MnCoZn2 in #139 was studied in GGA-PBEsol (remark: without LO-TO splitting), where its highest phonon wavenumber at q = 0 (without LO–TO splitting) equals 275 cm^-1.

Within optPBE-vdW, ScTeCl in #59 (remark: without LO-TO splitting) is found to have a highest phonon wavenumber at q = 0 (without LO–TO splitting) of 283 cm^-1.

Within SevenNet-0 (machine-learned potential), La3Au2Sn4 in #12 (remark: without LO-TO splitting) is found to have a highest phonon wavenumber at q = 0 (without LO–TO splitting) of 160 cm^-1.

MnCo3 in #166 was studied in MACE-MPA-0 (machine-learned potential) (remark: without LO-TO splitting), where its highest phonon wavenumber at q = 0 (without LO–TO splitting) equals 223 cm^-1.